DFT results

HSE06 on r2SCAN geometries run on InGaZnO₄ (amorphous), O atom (bonded to 2 Ga and 1 Zn; 2.74 Å from the defect) at interstitial H (charge -1; as a hydroxyl; nearest metals Ga at 2.2 Å, Ga at 2.5 Å, Ga at 2.7 Å, Zn at 2.8 Å and In at 3.0 Å) (remark: such values missed their lab check; a learned potential made the glass; metals trap two of the electrons, and in HSE06 such forms are almost never as stable as charge +1; includes a lasting rearrangement of the glass) finished: ¹⁷O QCC (C_Q) = 5.36 MHz